First-principles data

Q: What does r2SCAN+D3(BJ)-ATM give for InCsBr<sub>3</sub> (No. 148)?
A: The calculated largest eigenvalue gap in the neighborhood of the Fermi level is 0.993 eV and the calculated highest occupied to lowest unoccupied eigenvalue gap is 0.993 eV.

Task: estimate the r2SCAN+rVV10 result for phosphorus on the indium site (P<sub>In</sub>) in CuAu-type InCuS<sub>2</sub> (site fraction 1/8).
Answer: substitution energy E<sub>sub</sub> 3.16 eV

Q: What does HSE06 give for the (110) surface of Hf3Mn2Pd (P4/mmm) (9.0 Å film) (remark: doubtful: the cells may differ in a second way, such as a distortion that only some of them made, so their differences needn't come from the stated change)?
A: The work function φ is 4.09 eV.

Q: What does r2SCAN give for Sr4BiP2 (I-42d)?
A: The lattice parameter along the a axis is 9.627 Å and the unit cell dimension c is 9.507 Å.

Task: estimate the r2SCAN+D3(BJ) result for germanium on the silicon site (Ge<sub>Si</sub>) in GaLiSi<sub>2</sub>O<sub>6</sub> clinopyroxene (No. 15) (site fraction 1/8) (remark: doubtful: the cell isn't fully relaxed).
Answer: substitution energy E<sub>sub</sub> 3.86 eV

Q: What does vdW-DF3-opt1 give for the (001) CsF<sub>2</sub> surface (No. 139) (17.8 Å thick) (remark: doubtful: it includes the strain energy of another functional's geometry)?
A: The surface energy is 0.24 J/m².

Task: estimate the PET-OMat-S (machine-learned potential) result for the (10-11) Ac<sub>2</sub>S<sub>2</sub>Te surface (No. 164) (11.1 Å thick).
Answer: surface energy 0.74 J/m²

Task: estimate the r2SCAN+rVV10 result for a free-standing 2D crystal of InScS<sub>3</sub> (No. 36) (layer number N = 1) (remark: doubtful).
Answer: conduction-band effective mass 0.80 m_0